Calculated properties

Formula  Case  Method  Remark  Result
CH₂CH₂I* on W(110)  -  r²SCAN+rVV10//rev-vdW-DF2  the same calculation in rev-vdW-DF2 missed its lab check; some starts fell apart, so it may be short-lived  formation energy E_f with respect to gaseous CH₄, HI and H₂ -0.06 eV
clean Cu(111)  reaction Ru(EtCp)2 → C14H17Ru* + H* (by C-H scission; Ru(EtCp)2 = bis(ethylcyclopentadienyl)ruthenium) at a full inhibitor layer of ethanol (bound by EtOH → C2H5O* + ½ H2; 4.7 per nm²), less one molecule per cell,, simulation cell cross-section 1.48 nm²  rev-vdW-DF2//r²SCAN+rVV10  not checked against measurements; an unconfirmed saddle; the inhibitors move aside, over an unknown barrier  apparent barrier (transition state vs. separated reactants) 0.97 eV; activation energy from the adsorbed state 1.61 eV; increase in TS energy caused by the inhibitor, relative to the uninhibited surface, each at its best site 0.63 eV